interstitial N at the coincidence interface of NiAl(110) with bcc Ta(110), most stable site, one solute atom per 0.70 nm², matched at 2:3 surface cells, rotated by 0°, Ta strained by 0.1% and 0.1% by DFT-r2SCAN (remark: an idealized interface, with no sites tried inside the Ta) => d$_{min}$(N-Ta) at the N solute 2.05 angstrom, Bader partial charge of the N impurity atom -1.73 e, Voronoi volume of the N solute 10.6 Å³